Computed values

Sc3Cu2Ga(11-20) slab in #164
functional: r2SCAN
Ead (intact H2O, r2SCAN): -1.15 eV

Ag2S in #63
functional: r2SCAN
density ρ: 6.73 g cm⁻³
decomposition energy ΔEd (compound minus competing phases): -46 meV atom⁻¹
cohesive energy Ec: 3.02 eV atom⁻¹
measured: Ag2S (P21/c): density 7.23 g/cm³ (298 K), cohesive energy 3.03 eV per atom (heats of formation)

L10 CoPt(101) slab
functional: r2SCAN
O adsorption energy (r2SCAN): 0.108 eV

Zr3Pd4 in #148
functional: r2SCAN
modulus of rigidity: 32 GPa
Young's modulus of elasticity: 91 GPa